Simulation summary

compound	space group	theory	result
Ga4CoRh2La	R-3m	WC	calculated VBM–CBM gap 0.00 eV
Pd2Ni4Co6Fe3	Cm	EAM (force field)	mean atomic volume 11.7 Å³ per atom